Task: estimate the rev-vdW-DF2 result for one K atom on free-standing monolayer 1H-NbS2 with two S vacancies, one in each face and as close as they can be (remark: the same calculation in r2SCAN+rVV10 missed its lab check; a site away from the opening is lower).
Answer: E_b at the lowest-energy site, relative to the free atom (positive = bound) 3.25 eV, energy at the most stable site relative to bulk K -2.42 eV and energy of the most strongly bound site measured from the adatom state on the pristine sheet 0.32 eV

Q: What does r2SCAN+rVV10 give for a P4mm PbTiO3(001) ferroelectric capacitor with SrO-terminated SrIrO3(001) top and bottom electrodes in short circuit (17 cation planes thick, ending in TiO2, cubic perovskite SrIrO3 strained to fit the film, abrupt single-domain model, planes counted from the interface that the polarization points away from) (remark: not checked against measurements)?
A: The average cation Bader charge in cation layer 13 is 2.31 e, the average cation Bader charge in cation layer 14 is 1.44 e, the average cation Bader charge in cation layer 15 is 2.31 e, the average cation Bader charge in cation layer 16 is 1.43 e and the average cation Bader charge in cation layer 17 is 2.29 e.

Q: What does r2SCAN+rVV10 give for the ligand transfer F* + BCl3 → Cl* + BFCl2, which hands Cl to a top Al atom (originally bonded to 5 F) on α-AlF3(01-12) at the pentacoordinated surface site (1.92 nm² cell) (remark: the saddle may be that of another motion)?
A: The Bader charge of the reacting F at the TS is -0.88 e, the Bader charge of the reacting B at the TS is 2.26 e and the Bader charge of the reacting Cl at the TS is -0.80 e.

Task: estimate the r2SCAN result for near-interface trivalent germanium (two Ge back bonds, one O back bond), GeO2 on Ge(001) (0.9 Å into the Ge from interface 1, total charge 0, reaction: Ge-H → H in one of that atom's back bonds) (remark: one path at one site in one model; only H's modes are counted; not checked against measurements).
Answer: forward-barrier shift from zero-point motion with hydrogen -0.052 eV, zero-point energy contribution to the forward reaction barrier for deuterium -0.037 eV, ΔZPE‡_rev (H) -0.020 eV, ΔZPE of the reverse barrier with deuterium -0.014 eV, zero-point energy contribution to ΔE of reaction, with hydrogen -0.032 eV and ΔZPE of reaction for D -0.023 eV

Q: What does scalar-relativistic ωB97M-V give for an isolated system of one neutral copper atom and one neutral rubidium atom (lowest electronic state found, classical scattering by the repulsive part of the potential, by centre-of-mass energy) (remark: not checked against measurements)?
A: The transport cross-section σ_tr at E = 100 eV is 3.83 Å², the transport cross-section σ_tr at E = 300 eV is 2.40 Å², the transport cross-section σ_tr at E = 1000 eV is 1.36 Å² and the transport cross-section σ_tr at E = 3000 eV is 0.706 Å².

Task: estimate the r2SCAN (VASP) result for Ga-site Fe at the (111) ISF in gallium(III) arsenide in F-43m (charge 0, relative to its site in the bulk) (remark: not checked against measurements).
Answer: E_site at d = 0.4 Å from the fault center (cation-face side, hexagonal layer) -0.032 eV, segregation energy E_seg (negative if favourable) in locally hexagonal stacking, 2.9 Å from the fault centre on the anion-face side -0.029 eV, segregation energy in a cubic-stacked layer 3.7 Å from the fault centre towards the cation face -0.004 eV and segregation energy in a cubic-stacked layer 10.2 Å from the fault centre towards the cation face 0.000 eV

Q: What does scalar-relativistic r2SCAN give for an isolated system of one neutral vanadium atom and one neutral niobium atom (lowest electronic state found, the interaction energy over the bare nuclei's repulsion) (remark: not checked against measurements)?
A: The V(r)/[Z₁Z₂e²/(4πε₀r)] at a separation of 0.6 Å is 0.0397, the V(r)/[Z₁Z₂e²/(4πε₀r)] at a separation of 0.7 Å is 0.0270 and the V(r)/[Z₁Z₂e²/(4πε₀r)] at a separation of 0.8 Å is 0.0175.

Task: estimate the LDA result for wurtzite GaN with Zn on 18.8% of the cation sites and compensating vacancies on 6.25% of the N sites (stress-free, one quasi-random Ga39Zn9N45 cell) (remark: the same calculation in r2SCAN+rVV10 missed its lab check; the gap is narrow, which makes responses unsure).
Answer: basal-plane high-frequency permittivity ε_∞,11, 3 ∥ c 6.33 and optical dielectric constant along the c-axis 6.52

Q: What does HSE06-D3(BJ)//r2SCAN+rVV10 give for the reaction O-Co(C5H5)* + H2O → O-Co(OH)* + CpH (co-reactant's ligand exchange; following O-H* + CoCp2 → O-Co(C5H5)* + CpH; the grafted Co is bonded to one O and one OH of the surface) on low-cristobalite SiO2(101) with 4.9 single silanol groups per square nanometre (1.63 nm² cell) (remark: not checked against measurements; its electronic state is in doubt; the reference surface isn't in its lowest form; the reference surface relaxed to a lower form)?
A: The binding energy before reaction (negative if bound) is -0.50 eV.

Task: estimate the r2SCAN+rVV10 on rev-vdW-DF2 geometries result for an ordered monolayer of the phosphonic acid C2H7O3P (R-PO(OH)2 → RPO3H* + ½ H2, R = ethyl) on pristine (0001) facet of Co (3.17 molecules per nm², 1 per cell) (remark: not checked against measurements).
Answer: monolayer formation energy per molecule from the uncoated substrate and the vapor (negative values favorable) -1.84 eV and surface work function prior to functionalisation 5.10 eV

Task: estimate the r2SCAN+rVV10 result for P42/nmc tetragonal ZrO2, Er on 6.25% of cation sites, compensating O vacancies on 1.56% of O sites (clamped to the polar phase's (111) plane at -2% biaxial strain, in its own lowest orientation, one quasi-random Zr30Er2O63 cell).
Answer: volume per cation 33.47 Å3 and average in-plane stress (positive = tensile, negative = compressive) -3.2 GPa

Task: estimate the r2SCAN+rVV10 result for polar orthorhombic Hf0.5Zr0.5O2 (space group 29) with a cation-site Ce fraction of 12.5% ((001) film at -2% biaxial strain, one quasi-random Hf14Zr14Ce4O64 cell).
Answer: mean Bader charge on Ce atoms 2.41 e, mean Bader charge on Hf atoms 2.72 e, mean Bader charge on Zr atoms 2.68 e and mean Bader charge on O atoms -1.33 e